First-principles data

[optB88-vdW//r2SCAN+rVV10] amorphous SiO2 with 4.1 OH per 100 Å² of surface, reaction OH* + BuNH2 → C4H10N* + H2O (BuNH2 = butylamine), 1.45 nm² of surface per supercell (remark: not checked against measurements; one patch of a glass that a learned potential made; the gaseous product is hardly bound there; the slab has a lower form): reaction energy (from the separated reactants to the adsorbed products) = 0.09 eV
[LAK on r2SCAN geometries] amorphous InGaZnO4 (cooled at 3 K/ps), Ga atom (bonded to 4 O; 3.24 Å from the defect) at an O vacancy (charge +2; the missing O was bonded to 1 In and 2 Ga; nearest metals Ga at 2.2 Å, In at 2.5 Å, Ga at 2.7 Å, Ga at 3.2 Å and In at 3.7 Å) (remark: such values missed their lab check; a learned potential made the glass; includes a lasting rearrangement of the glass): quadrupole coupling C_Q of ⁷¹Ga = 30.8 MHz
[r2SCAN+rVV10] scandium-doped wurtzite GaN (16.7% of cation sites), (0001) growth plane, -2% biaxial strain, one quasi-random Ga40Sc8N48 simulation cell, free of domain walls (remark: not checked against measurements): elastic constant C11 = 343 GPa, elastic constant C12 = 162 GPa, elastic constant C13 = 125 GPa, elastic constant C33 = 357 GPa, elastic constant C44 = 76 GPa
[r2SCAN+rVV10] wurtzite-structure AlN containing 16.7 at.% calcium and 16.7 at.% titanium relative to total cations, (0001) thin film under -3% biaxial strain, one quasirandom Al32Ca8Ti8N48 supercell: effective coordination number of Al = 3.9, mean bond length of Al = 1.881 Å, effective coordination number of Ca = 4.0, mean bond length of Ca = 2.243 Å, effective coordination number of Ti = 3.9, mean bond length of Ti = 1.906 Å
[r2SCAN+rVV10] C in place of N at the 180° domain wall on (10-10) in wurtzite AlN, the zigzag inversion boundary IDB*, charge -1, one defect per 93 Å² of wall: shortest bond of C (at its best place at the wall) = 1.87 Å, Bader charge of C (at its best place at the wall) = -3.10 e, shortest bond of C (in its preferred domain) = 1.88 Å, Bader charge of C (in its preferred domain) = -3.09 e
[harmonic transition-state theory on optB88-vdW//rev-vdW-DF2] reaction NiCl2* + SiI3* → NiCl* + SiClI3* on the Ni/Si-terminated NiSi(111) surface (remark: the same calculation in rev-vdW-DF2 missed its lab check on barriers; further bonds break past the saddle): log10 of the forward rate constant in s⁻¹ (200 °C, per site at unit coverages) = 2.5, log10 of the forward rate constant in s⁻¹ (300 °C, per site at unit coverages) = 4.4, log10 of the forward rate constant in s⁻¹ (400 °C, per site at unit coverages) = 5.7
[HSE06] o-HfO2 (Pca21) with 12.5 cation % Al filled layer by layer into adjacent cation planes stacked along [001] and compensating vacancies at 3.12% of the O positions, relaxed lattice, Hf28Al4O62 simulation cell: mean static permittivity (at fixed strain) = 21.8, static permittivity along the long axis a (at fixed strain) = 18.2, static permittivity along b (at fixed strain) = 23.5, static permittivity along the polar axis c (at fixed strain) = 23.7
[r2SCAN ΔSCF] amorphous InGaZnO_x (In/Ga/Zn molar ratio 4/2/3), O atom (neighbours Zn at 1.89 Å (which has 3 O), Zn at 1.99 Å (4 O), Zn at 2.09 Å (4 O), In at 2.17 Å (5 O); 2.84 Å from the defect) at an O vacancy holding one H (charge +1; as H on metal; the missing O was bonded to 1 In, 1 Ga and 1 Zn; nearest metals Ga at 1.8 Å, In at 2.1 Å, Zn at 2.4 Å, In at 3.2 Å and Zn at 3.3 Å) (remark: not checked against measurements; a learned potential made the glass; without the cell's charged background, about 0.2 eV higher per unit of positive charge): core-level O 1s binding-energy shift (relative to its element's mean in the defect-free film) = 0.13 eV
[ωB97M-V//PBE0-D3(BJ)] gas-phase reaction LaCl3 + NH3 → LaCl2(NH2) + HCl (remark: not checked against measurements): reaction enthalpy at 298 K = 117.4 kJ/mol, Gibbs energy of reaction at 298 K and 1 bar = 116 kJ/mol, Gibbs energy of reaction at 500 K and 1 bar = 114 kJ/mol, Gibbs energy of reaction at 700 K and 1 bar = 112 kJ/mol
[r2SCAN+rVV10] amorphous Si3N4 with 4.3 NH2 and 4.3 NH per nm², inhibitor layer of CF3C2H4SH (bound by CF3C2H4SH + NH2* → C3H4SF3* + NH3), 1.16 nm² cell (remark: this method missed its lab check on layers' densities and losses; one patch of a glass that a learned potential made; the slab has a lower form; this layer may not form): saturation coverage (until sites run out or further molecules gain over 0.6 eV less than the first) = 3.4 molecules per nm²
[HSE06] monoclinic hafnium dioxide (P2_1/c, No. 14), nitrogen in an interstitial position, spin magnetic moments of 0 and 1 μB in charge states +1 and 0, respectively, metastable in charge state 0 (remark: depends on the cell's size; the host also self-traps holes; such energies were too low in their lab check): vertical emission energy if radiative (hole capture at charge 0) = 4.59 eV
[RPBE//rev-vdW-DF2] elementary step SiFN(CH3)2* + * → SiN(CH3)2* + F* on tetragonal WSi2(112) with Si termination (remark: not checked against measurements): reaction energy (each species adsorbed separately) = -0.25 eV
[r²SCAN] ZrO2:Sr (Pca2₁, 6.25% cation-site substitution, 3.12% of O sites vacant for charge balance), 0 GPa, Zr30Sr2O62 quasirandom supercell, single configuration (remark: not checked against measurements): mean optical permittivity = 4.90
[r²SCAN] Si dangling bond (backed by three N) with added H near the interface of SiO2 on Si3N4 (model 2), 2.4 angstroms inside the Si3N4 (amorphous) from interface 2 (remark: one site in one model; shallow levels aren't counted; a lower structure may be missing): stable charge across the gap of amorphous Si3N4 = 0.00 e
[DD-r2SCAN] beta-Ga2O3 (C2/m), vacancy of Ga, on the Ga site with 4 O neighbours at a mean 1.84 Å, net spin 2 μB at charge +1 and 1 μB at charge 0 (remark: the same atoms are lower as another defect; one charge is never the lowest (negative U); such values missed their lab check): vertical emission energy if radiative (electron capture at charge +1) = 1.55 eV, vertical photoionization energy (electron release from charge 0) = 4.42 eV
[r2SCAN-D4//ωB97X-D3(BJ)] gaseous AlMe2(NEtMe), name: (ethylmethylamido)dimethylaluminium (remark: not checked against measurements; the ion is at best metastable): adiabatic electron affinity = -0.05 eV, anion vertical detachment energy = 0.56 eV
[B2GP-PLYP-D3(BJ)//ωB97X-D3(BJ)] electron-impact ion-pair formation from gas-phase OsO2F giving OsOF⁺ and O⁻ (remark: not checked against measurements; a ground state's spin is unsure): thermochemical threshold energy at 0 K = 14.40 eV
[r2SCAN with spin–orbit coupling] LiB (P63/mmc) (remark: not checked against measurements; the lattice has imaginary phonons at 295 K in one or more functionals): product ρλ of resistivity and mean free path (constant mean free path, along a) = 61.9 ×10⁻¹⁶ Ω m², product ρλ of resistivity and mean free path (constant mean free path, along c) = 7.23 ×10⁻¹⁶ Ω m², product ρλ of resistivity and mean free path (constant mean free path, averaged over directions) = 17.6 ×10⁻¹⁶ Ω m²
[r2SCAN with HSE06 band edges] YAG (Y3Al5O12) (Ia-3d), Si on O's site (remark: an unsure finite-size correction; such peaks were too low in GaN): emission peak if radiative (hole capture at charge +2) = 2.01 eV
[HSE06] cubic indium sesquioxide, magnesium dopant on an indium site, charge 0, spin 1/2, on the In site with 6 O at a mean 2.19 Å, about C2 symmetry, nucleus: In with 6 O at 2.12 to 2.24 Å, 4.99 Å from the atom with the most spin, mean of 2 alike (remark: a lower, rearranged state exists; the isotropic part lacks core polarization): isotropic ¹¹⁵In hyperfine coupling a = -12.8 MHz, axial ¹¹⁵In hyperfine coupling b (A∥ = a + 2b) = 0.47 MHz
[PBE0-D3(BJ) on r2SCAN+rVV10 geometries] OSG network (SiCOH) of composition Si30C10O55H30 with a third as many CH3 groups as silicon atoms, reaction Si-O + H2O → Si-OH + H-O of one molecule with one Si-O bond, for one 1.64 Å Si–O bond selected for low transition-state energy, attacked Si coordinated by 3 O and 1 C, leaving O by 2 Si, Si–O–Si angle 124° (remark: not checked against measurements; the glass is a bond-switching model): energy of the molecule beside the bond before it reacts (relative to the free gas and the empty glass) = -0.47 eV
[binary-encounter-Bethe (BEB) theory on Hartree-Fock orbitals with an ωB97M-V threshold] gaseous In(C5Me5)Me, name: methyl(pentamethylcyclopentadienyl)indium (remark: not checked against measurements): peak total electron-impact ionization cross section = 31.7 Å², electron energy at the peak of the ionization cross section = 72 eV
[rev-vdW-DF2//r2SCAN+rVV10] bare monoclinic HfO2(-111), reaction Hf(OCH3)4* + 4 H* (on O) → Hf vacancy holding 4 H + Hf(OCH3)4(g) at a top Hf atom (originally bonded to 6 O), 1.31 nm² cell (remark: not checked against measurements; a state may be metastable): desorption energy of the etch product = 3.94 eV
[r²SCAN] wurtzite-structure GaN containing 8.33 at.% magnesium and 4.17 at.% niobium relative to total cations, zero stress, one Ga42Mg4Nb2N48 special quasirandom structure (SQS), single-domain (remark: the same calculation in r2SCAN+rVV10 missed its lab check): piezoelectric constant d33 = 3.4 pm/V, piezoelectric constant d31 = -1.6 pm/V, piezoelectric constant d15 = -2.9 pm/V, piezoelectric constant d33,f of a clamped film (along c) = 2.49 pm/V
[r²SCAN] wurtzite Al0.75Sc0.25N:Hf with 12.5% cation-site substitution and 4.17% of cation sites vacant for charge compensation, 0 GPa, one Al28Sc12Hf6N48 quasirandom supercell, lowest of the unconstrained ferroelectric switching paths found, 48 formula units (remark: not checked against measurements): switching barrier = 39.0 meV per formula unit
[rev-vdW-DF2//r2SCAN+rVV10] model native oxide of Cu: Cu2O(100), bridging OH coverage 5.6 per nm², reaction Ru(EtCp)2 → Ru(EtCp)* + EtCp* (Ru(EtCp)2 = bis(ethylcyclopentadienyl)ruthenium), 1.43 nm² of surface per supercell (remark: r2SCAN+rVV10 missed its lab check on barriers; the saddle may be that of another motion): activation barrier (from the adsorbed state) = 3.40 eV, transition-state energy (relative to the separated reactants) = 2.53 eV
[a mean-field microkinetic model on optB88-vdW//rev-vdW-DF2 (worse than guessing on published processes)] CoSi2 film grown by thermal ALD from sequential Co2(CO)8 and SiH3Cl exposures, in that order, on Si-terminated CoSi2(111), doses: 10 Pa for 2 s then 100 Pa for 10 s, with 5 s purges (remark: this model missed its lab check; growth from the precursor alone may be false; the model has no sink for the precursor's carbon, so any that stays limits growth; some by-products' volatility is assumed; no growth of CoSi2, with solid SiC favoured; that may be false, as this functional puts deposition too far uphill): net Co growth per cycle (200 °C) = 0.00 atoms/nm², net Si growth per cycle (200 °C) = 0.00 atoms/nm²
[r²SCAN] zincblende gallium(III) antimonide, oxygen interstitial migration, path: the lowest for long-range travel, charge 0 (remark: not checked against measurements): migration barrier = 1.29 eV, migration volume (positive if pressure raises the barrier) = 0.1 Å³, slope of the migration barrier with tensile biaxial strain in the (001) plane (minimum over orientations) = -14 meV/%, slope of the migration barrier with tensile biaxial strain in the (001) plane (maximum over orientations) = 26 meV/%, slope of the migration barrier with tensile strain under uniaxial stress along [110] (minimum over orientations) = -7 meV/%, slope of the migration barrier with tensile strain under uniaxial stress along [110] (maximum over orientations) = 28 meV/%
[r2SCAN+rVV10] initially bare AlN(10-10), after adsorbing 8.6 H per nm², 0.93 nm² cell: number of broken back bonds in the cell = 0.0
[PBE0-D3(BJ)] gas-phase reaction BH2(NiPr2) → BH + HNiPr2 (remark: not checked against measurements; the saddle lies below the separated products): activation enthalpy at 298 K (one step) = 431.1 kJ/mol, activation entropy at 298 K and 1 bar (one step) = 3 J/(mol K)
[LAK + defect scattering theory] PdAl (P2_13, No. 198), chlorine in an interstitial position (remark: not checked against measurements; a host atom left its site as it relaxed): residual resistivity in the dilute limit = 56.5 μΩ cm per at.%
[PBE0-D3(BJ)//ωB97X-D3(BJ)] gaseous RhCl3, name: rhodium trichloride (remark: not checked against measurements; a ground state's spin is unsure): vertical ionization energy = 9.96 eV, adiabatic ionization energy = 9.81 eV, vertical electron affinity = 3.04 eV, adiabatic electron affinity = 4.12 eV